Simulation summary

orthorhombic YCoGe₂ in Cmcm, orthorhombic, monocrystalline with (001) top facet, current flow in the plane of that facet and normal to [100], zero surface specularity
functional: r2SCAN + a Boltzmann size-effect model
remark: not checked against measurements; its bulk resistivity comes from a calculation that missed its lab check
295 K resistivity of a 5 nm-thick film: 101 μΩ-cm
295 K resistivity of a 10 nm-thick film: 79.7 μΩ-cm
295 K resistivity of a 20 nm-thick film: 68.4 μΩ-cm

rhombohedral Ni₂AuSn₄ in R3̄m, rhombohedral, monocrystalline with (101̄0) top facet, current flow in the plane of that facet and normal to [1̄21̄0], zero surface specularity
functional: r2SCAN + a Boltzmann size-effect model
remark: not checked against measurements; its bulk resistivity comes from a calculation that missed its lab check
295 K resistivity of a 5 nm-thick film: 53.5 μΩ-cm
295 K resistivity of a 10 nm-thick film: 36.5 μΩ-cm
295 K resistivity of a 20 nm-thick film: 27.3 μΩ-cm

orthorhombic Ta₃B₄ in Immm, orthorhombic, (110) single crystal, transport along [11̄0], fully diffuse surface scattering (p = 0)
functional: r2SCAN + a Boltzmann size-effect model
remark: not checked against measurements; its bulk resistivity comes from a calculation that missed its lab check
295 K resistivity of a 5 nm-thick film: 16.5 μΩ-cm
295 K resistivity of a 10 nm-thick film: 12.8 μΩ-cm
295 K resistivity of a 20 nm-thick film: 10.8 μΩ-cm

orthorhombic LiIr₃ in Imm2, orthorhombic, grain-boundary-free, perfectly rough surfaces (p = 0), orientationally averaged
functional: PBEsol + a Boltzmann size-effect model
remark: not checked against measurements; its bulk resistivity comes from a calculation that missed its lab check
295 K resistivity of a 5 nm-thick film: 25.8 μΩ-cm
295 K resistivity of a 10 nm-thick film: 21.3 μΩ-cm
295 K resistivity of a 20 nm-thick film: 19.0 μΩ-cm
295 K resistivity of a 50 nm-thick film: 17.7 μΩ-cm